| Compound | Symmetry | Theory | Result |
|---|---|---|---|
| HoMnGe | No. 62 | r²SCAN | net moment without 4f moments 0.00 μB per formula unit |
| Sm2CoMnO6 | No. 14 | r²SCAN+U | net moment without 4f moments 6 μB per formula unit; magnetisation without 4f moments 0.62 T |
| K3Nd3US8 | R-3m | r²SCAN+rVV10 | net moment without 4f moments 0.00 μB per formula unit |
| Tl3Nd3NpS8 | No. 166 | r²SCAN+rVV10 | net moment without 4f moments 0.00 μB per formula unit |
| Nd3Co3Ga | No. 63 | r²SCAN | net moment without 4f moments 0.00 μB per formula unit |
| DyFeTeO6 | No. 163 | r²SCAN+U | net moment without 4f moments 0.00 μB per formula unit |
| DyCo2Ge2 | I4/mmm | r²SCAN | net moment without 4f moments 0.00 μB per formula unit |
| Nd2AlVO6 | No. 14 | r²SCAN+U | net moment without 4f moments 0.00 μB per formula unit |
| Dy2VO5 | No. 14 | r²SCAN+U | net moment without 4f moments 0.00 μB per formula unit |
| Er2Fe3Si5 | No. 128 | r²SCAN | net moment without 4f moments 0.00 μB per formula unit |
| Sm6RuO12 | No. 148 | r²SCAN | net moment without 4f moments 2 μB per formula unit; magnetisation without 4f moments 0.085 T |
| Cs2Er2PaS6 | No. 12 | r²SCAN+rVV10 | net moment without 4f moments 1 μB per formula unit; magnetisation without 4f moments 0.034 T |